{"compound": "rhenium at the Σ7 (21-30)[0001] symmetric tilt grain boundary in hcp ruthenium", "system": "on a Ru site at a distance of 3.6 Å from the grain boundary plane, 1 solute atom per 0.61 nm² of boundary", "method": "DFT (r2SCAN)", "remark": "this method missed its lab check", "solute binding energy relative to a substitutional site in bulk Ru, negative if bound [eV]": -0.08}